First-principles data

| Formula | Space group | System | Method | Result |
|---|---|---|---|---|
| tetragonal Nb2RuIr9 | P4/mmm, no. 123 | point defect V(Nb)^0, periodic cell with 48 atoms | DFT-PBEsol | density of states N(E) averaged over approximately EF ± 0.4 eV 0.729 states/eV per atom |
| hexagonal niobium metal | P6_3/mmc, no. 194 | vanadium at a substitutional site (16-fold site), 1 out of 36 | r²SCAN+rVV10+SOC | density of states N(E) averaged over approximately EF ± 0.4 eV 0.819 states/eV per atom |
| monoclinic HfZrTi2Te6 | Pm, no. 6 | - | PET-OMat-S (machine-learned potential) | K0 45 GPa |
| rhombohedral Ta3Fe8Sn | R3m, no. 160 | - | MS-PBEl | computed band gap Eg 0.00 eV |
| CaNi2O5 | Pmmn | - | vdW-DF-C09 | density of states N(E) averaged over approximately EF ± 0.4 eV 0.536 states/eV per atom; electron spin polarization in an energy window around EF -16.16 %; highest spin moment of any atom 0.536 Bohr magnetons |
| Zr2Pt3Si4 | P21/c | neutral Si-on-Pt antisite (7-fold site), 36-atom cell | HISS | density of states N(E) averaged over approximately EF ± 0.4 eV 0.242 states/eV per atom |
| CoPdNi2 | I-4m2 | - | DFT-PBEsol | mean atomic volume 11.5 Å³ per atom |
| tetragonal WCoPt2 | I4/mmm, no. 139 | (100)-oriented surface, 5.7 Å thick film | DFT-HSE06 | computed band gap Eg 0.00 eV |
| trigonal CaTlSbCl6 | P312, no. 149 | (11-20)-oriented surface, 10.5 Å thick film | DFT-r2SCAN | E_surf 0.19 J/m² |
| In2S | P31m | (10-10) surface, 17.1 Å film | BEEF-vdW | conduction band minimum below the vacuum level 4.13 eV |
| trigonal In7GaTe2Se6 | P3m1, no. 156 | point defect Ga(Se)^0 (site 6 of 6), periodic cell with 48 atoms | GAM | computed largest eigenvalue gap in the neighborhood of the Fermi level 0.310 eV; computed energy gap between occupied and unoccupied states 0.000 eV |
| L12 Ni3Sn | Pm-3m | Rh substituting for Sn, 1 in 8 | DFT-PBEsol | ΔE_sub 1.72 eV |